## Co5Al (P-62m), -1% biaxial strain in the (0001) plane
EAM (force field) results
strain energy per atom: 2.731 meV per atom
mean biaxial stress (tension positive): -4.193 GPa

## Co3CuIn2 (P3m1)
HSE results
D(E) averaged from about 0.2 eV below to about 0.2 eV above EF: 0.240 states/eV per atom
spin polarization P close to the Fermi level: 3.82 %
maximum atom-resolved spin moment: 2.307 μ_B

## Nb2V3Mo (R-3m), -3% biaxial strain in the (0001) plane, other dimensions held
GGA-PBEsol results
remark: doubtful: the average over energy may be far from the value at the Fermi level itself, and can even change the other way
D(E) averaged from about 0.2 eV below to about 0.2 eV above EF: 0.744 states/eV per atom

## Hf2TaZrS8 (P3m1)
rVV10 results
elastic constant C33: 45.99 GPa
elastic constant C44: 11.16 GPa
Poisson's ratio (Hill): 0.238